TiC [Fm-3m], Ir on C's site by r2SCAN (remark: not checked against measurements) → solution energy of Ir relative to bulk Ir and diamond 5.84 eV
cuprite Cu₂O, Re_Cu center by r²SCAN with HSE06 band edges → ZPL (h⁺ capture at q = 0) 1.23 eV, E_rel (h⁺ capture at q = 0) 0.10 eV, full width at half maximum of the emission band at 300 K for hole capture at charge 0 0.17 eV
GaN, (Fe_Ga + V_N) complex, spin magnetic moments of 5 and 4 μB in charge states +3 and +2, respectively, metastable in charge state +3 by HISS → configuration coordinate displacement ΔQ for the +3/+2 transition 1.19 amu^½ Å, largest atomic displacement between the +3 and +2 charge states 0.06 Å
ferroelectric orthorhombic HfO₂, (Ta_Hf + Zr_Hf) complex, charge -1, spin 1, about C1 symmetry, nucleus: Hf with 7 O at 2.05 to 2.22 Å, 3.46 Å from the atom with the most spin by DD-PBE0 on HSE06 geometries (remark: hardly checked against measurements for such a metal; the electron may be partly the host's own; the isotropic part lacks core polarization) → isotropic component of the ¹⁷⁷Hf hyperfine tensor 9.59 MHz, ¹⁷⁷Hf dipolar HFC A_dip (A∥ = A_iso + 2A_dip) -0.30 MHz
β-Ga₂O₃ [C2/m], (N_O + V_O) complex, first O site 4-coordinate by Ga, mean 2.01 Å, second O site 3-coordinate by Ga, mean 1.87 Å, spin-only moments 1 μB (charge +2) and 0 μB (charge +1), charge +1 in a higher-lying local minimum by r2SCAN (remark: such values missed their lab check) → energy released on relaxing charge state +2 from the equilibrium geometry of charge state +1 to its own 1.01 eV, S_HR in charge state +2, from the geometry of charge state +1 23, effective phonon energy at charge +2, +2/+1 configuration coordinate 37 meV, energy released on relaxing charge state +1 from the equilibrium geometry of charge state +2 to its own 1.03 eV, S_HR in charge state +1, from the geometry of charge state +2 23, effective phonon energy at charge +1, +2/+1 configuration coordinate 39 meV
a-In–Ga–Zn–O with cation ratio In:Ga:Zn = 2:1:3, Zn atom (bonded to 4 O; 3.98 Å from the defect) at an O vacancy holding one H (charge +1; as H on metal; the missing O was bonded to 2 In and 2 Zn; nearest metals Zn at 1.8 Å, In at 2.0 Å, In at 2.5 Å, Zn at 2.7 Å and In at 3.5 Å) by LAK on r²SCAN geometries (remark: such values missed their lab check; a learned potential made the glass) → C_Q(⁶⁷Zn) 26.2 MHz
amorphous In₂O₃, O atom (bonded to 3 In; to 4 In without the defect; 1.52 Å from the defect) at an O vacancy (charge +2; the missing O was bonded to 4 In; nearest metals In at 2.4 Å, In at 2.4 Å, In at 2.4 Å, In at 2.5 Å and In at 3.1 Å) by LAK on r²SCAN geometries (remark: such values missed their lab check; a learned potential made the glass) → ¹⁷O quadrupolar coupling constant C_Q 3.04 MHz
the reaction Rh(Me-amd)(CO)2* → Rh(CO)2* + Me-amd* on Rh(111) precovered with 11.4 Al per nm², 1.57 nm² cell, Me-amd: N,N'-dimethylacetamidinate by optB88-vdW//rev-vdW-DF2 (remark: the same calculation in rev-vdW-DF2 missed its lab check on clean surfaces' barriers; the surface itself rearranges; the layer rearranges into a higher form than its reference, and a lower one may exist; an adsorbed state may be short-lived; it may split as it lands; the layer has a lower arrangement that the search missed; the search may have missed a lower arrangement of the layer; no saddle, as the path falls straight to the products; the top lies below the separated reactants or products) → activation energy along the proposed path, from the adsorbed reactant -0.12 eV
gaseous LaH(NMe2)2, name: bis(dimethylamido)hydridolanthanum by B2GP-PLYP-D3(BJ)//ωB97X-D3(BJ) (remark: not checked against measurements) → vertical IP 7.58 eV, IP_ad 6.87 eV, EA (vertical) 0.28 eV, EA_ad 0.39 eV, vertical detachment energy (VDE) of the anion 0.51 eV
amorphous In-Ga-Zn oxide (In:Ga:Zn = 2:3:1), O atom (bonded to 2 In and 1 Ga; 3.70 Å from the defect) at an O vacancy with one H 2.5 Å away (charge -1; as H on metal; the missing O was bonded to 2 Ga and 1 Zn; the metals nearest to the vacant site are Ga at 1.4 Å, Zn at 1.6 Å, Ga at 2.9 Å, Ga at 3.4 Å and Zn at 3.4 Å) by LAK on r²SCAN geometries (remark: such values missed their lab check; a learned potential made the glass; metals trap two of the electrons, and in HSE06 such forms are almost never as stable as charge +1) → ¹⁷O quadrupolar coupling constant C_Q 4.78 MHz
a-In-Zn-O (cation ratio In:Zn = 1:5), Zn atom (bonded to 5 O; to 4 O without the defect; 3.68 Å from the defect) at an O vacancy (charge +2; the missing O was bonded to 1 In and 3 Zn; nearest metals Zn at 2.4 Å, Zn at 2.5 Å, Zn at 2.7 Å, Zn at 3.1 Å and In at 3.1 Å) by r2SCAN (remark: not checked against measurements; a learned potential made the glass; includes a lasting rearrangement of the glass; without the cell's charged background, about 0.2 eV higher per unit of positive charge; with the core hole its sign may differ) → initial-state Zn 1s core-level binding energy shift relative to the Zn average in the defect-free film -0.12 eV, initial-state chemical shift of the Zn 1s XPS binding energy from the same atom's defect-free value 0.00 eV
aqueous InF₂(H₂O)-NHIn(OH)₂(H₂O) + OH⁻ reaction (In–N cleavage, InN cluster model), 1 M etchant, +3 explicit H2O, hydrolytic cleavage by PBE0-D3(BJ)/SMD//B3LYP-D4 (remark: this method missed its lab check; the change with temperature is unreliable; the metal has fewer neighbors than in many solids, so may react far more easily than its film; the metal may hold too few waters; ωB97M-V's barriers on metals are below measured ones; forms with a further bridge, which can be much lower, were left out) → log10(k_Eyring/s⁻¹) per bond at 80 °C with 1 mol/L etchant 3.4
reaction NiCp2* → Ni(cyclo[CCHCHCHCH])(Cp)* + H* on Ni/Si-terminated NiSi(111) precovered with 2.6 N(CH3)2 per nm², surface cell area 1.54 nm² by harmonic transition-state theory on rev-vdW-DF2 (remark: this method missed its lab check on clean surfaces' barriers; may be too fast, as any rise to the separated fragments isn't counted) → log₁₀ of the forward rate constant k_f (s⁻¹) at 200 °C 7.3, log₁₀ of the forward rate constant k_f (s⁻¹) at 300 °C 8.4, log₁₀ of the forward rate constant k_f (s⁻¹) at 400 °C 9.3
a-Ga-Zn-O (cation ratio Ga:Zn = 1:5), Zn atom (bonded to 4 O; 3.95 Å from the defect) at interstitial H (charge +1; as a hydroxyl; nearest metals Zn at 2.4 Å, Zn at 2.4 Å, Zn at 2.5 Å, Zn at 2.6 Å and Zn at 2.8 Å) by r2SCAN (remark: not checked against measurements; a learned potential made the glass; includes a lasting rearrangement of the glass; without the cell's charged background, about 0.2 eV higher per unit of positive charge; with the core hole its sign may differ) → initial-state Zn 1s core-level binding energy shift relative to the Zn average in the defect-free film 0.32 eV, initial-state chemical shift of the Zn 1s XPS binding energy from the same atom's defect-free value -0.10 eV
polar orthorhombic (Pca21) HfO₂ with Mg on 6.25% of the cation sites and Nb on 12.5% of the cation sites, zero external stress, single Hf₂₆Nb₄Mg₂O₆₄ SQS cell, concerted ferroelectric switching via tetragonal geometry by LDA (remark: not checked against measurements; the tetragonal structure is distorted) → polarisation switching barrier 63.5 meV per formula unit, reaction energy of polarization switching, E_final − E_initial, without dopant rearrangement -7.4 meV per formula unit, spontaneous polarisation along c, taken as half the switched charge 56.5 μC cm⁻²
(101) face of α-cristobalite (SiO₂) bearing 4.9 single silanols (≡Si–OH) per square nanometre, reaction Zn-O-H* + ZnEt2 → Zn-O-ZnEt* + C2H6 (next cycle's ligand exchange; following O-H* + ZnMe2 → O-ZnMe* + CH4 and then O-ZnMe* + H2O → O-Zn(OH)* + CH4; the grafted Zn is bonded to one O and one OH of the surface), 1.63 nm² supercell by r²SCAN+rVV10 (remark: not checked against measurements; the reference surface relaxed to a lower form) → reactant adsorption energy (negative if bound) -0.76 eV, energy of the separated products relative to the separated reactants -1.14 eV, reaction energy ΔE from non-interacting reactants to adsorbed products, desorption not included -1.22 eV, energy change on desorption of the product molecule (adsorbed → gas) 0.09 eV
MgO, Pd_Mg center, net charge +2 e by r2SCAN → Pd off-site displacement Δr 0.00 Å
the gas-phase protolysis IrCl(CO)3 + HI → IrI(CO)3 + HCl by ωB97X-D3(BJ) → Ir–Cl bond distance (reacting bond, first reactant) 2.33 Å, MBO of the reacting Ir–Cl bond in reactant 1 0.75, q_Hirshfeld(Ir) in the first reactant 0.00 e, H–I bond length (reacting bond, second reactant) 1.61 Å, H-I Mayer BO (reacting bond, reactant 2) 0.99
Ga–O bond cleavage in GaCl₂(H₂O)-OGa(OH)₂(H₂O) (a cluster model of Ga₂O₃) by F⁻ in aqueous solution, with 3 extra explicit water molecules and 1 M etchant, route where the new group first attaches to the metal by ωB97M-V/SMD//B3LYP-D4 (remark: this method missed its lab check; the metal has fewer neighbors than in many solids, so may react far more easily than its film; the metal may hold too few waters; ωB97M-V's barriers on metals are below measured ones; forms with a further bridge, which can be much lower, were left out) → ΔG‡ at 25 °C (maximum rise in G from the reactants or any prior minimum) 25.4 kJ mol⁻¹, log10(k_Eyring/s⁻¹) per bond at 25 °C with 1 mol/L etchant 8.3
amorphous Ga-Zn oxide (Ga:Zn = 1:1), Ga atom (neighbours O at 1.82, 1.90, 1.98 and 2.25 Å; H at 1.67 Å; nearest metal Zn at 2.87 Å; 1.67 Å from the defect) at an O vacancy holding two H (charge 0; as two H on metals; the missing O was bonded to 2 Ga and 1 Zn; nearest metals Ga at 1.8 Å, Zn at 2.0 Å, Zn at 3.0 Å, Zn at 3.1 Å and Ga at 3.2 Å) by HSE06 ΔSCF on r²SCAN geometries (remark: not checked against measurements; a learned potential made the glass; includes a lasting rearrangement of the glass) → gallium 2p core-level binding energy minus its mean value in the film without defects 0.40 eV
clean W(110), N atom (in CH3N; bonded to C, and to 3 W of the surface) of the adsorbed product of the step NMe2* → NMe* + CH3* (earlier: NMe2 is adsorbed alone), adsorbed at an areal density of 0.88/nm² by RPBE ΔSCF on r²SCAN+rVV10 geometries (remark: not checked against measurements; the product may have lower forms) → core-level N 1s binding-energy shift (relative to N bonded to H and 2 C in gaseous HNMe2, after adding the adsorbate-free surface's work function) -2.58 eV
interstitial O near the interface of amorphous La2O3 on amorphous SiO2, 3.2 Å into the amorphous La2O3 from interface 1, bonded to 4 La + 1 O at charge +2, bonded to 4 La at charge -2 by HSE06 (remark: one site in one model; a metastable level; includes a wider rearrangement of the stack; the defect moves or rebonds away from this site; not converged with the cell's size; this method missed its lab check) → (+1/0) charge transition level above the a-SiO₂ VBM 3.21 eV, energy from the +1/0 transition level up to the amorphous SiO₂ CBM 4.27 eV
bare Al(111), ordered monolayer of the amine C10H6F17N (R-NH2 → RNH2*, R = 1H,1H,2H,2H-perfluorodecyl), 2.42 molecules per nm², 1 per cell by rev-vdW-DF2 → n(gauche) for the tail bonds 0 per cell, ⟨N_bonds⟩ (molecule–surface) 1 per molecule, adsorbate–substrate bond distance r(N–Al) 2.15 Å
HfO₄Zr [Pc], (Ta_Hf + Y_Hf) complex, polar orthorhombic phase, Hf and Zr in alternate (001) planes, charge 0, atom: Ta with 7 O at 1.89 to 2.22 Å, part of the defect by r²SCAN ΔSCF (remark: such values missed their lab check, which had only other elements; the frozen core may make Ta's shifts 10 to 20% too large) → Ta 4f XPS chemical shift vs. Ta on the Hf site (q = +1) -0.21 eV, initial-state contribution to the Ta 4f core-level shift relative to substitutional Ta on the Hf site in charge state +1 -0.23 eV, final-state contribution to the Ta 4f core-level shift relative to Ta on the Hf site in charge state +1 0.02 eV